Simulation summary

Formula  System  Method  Remark  ΔEB(O 1s) w.r.t. perfect bulk (initial-state approx., 1 atom, 3.3 Å from defect center) [eV]  ΔEB(O 1s) w.r.t. perfect bulk (initial-state approx., 1 atom, 3.9 Å from defect center) [eV]  ΔEB(O 1s) w.r.t. perfect bulk (initial-state approx., 1 atom, 4.0 Å from defect center) [eV]  ΔEB(O 1s) w.r.t. perfect bulk (initial-state approx., 1 atom, 5.3 Å from defect center) [eV]
baddeleyite-type HfO2  (V_O + N_O) complex, charge -1, on the O site with 4 Hf at 2.14 to 2.25 Å  DFT-r2SCAN  such values missed their lab check  -0.28  -0.12  -0.23  -0.31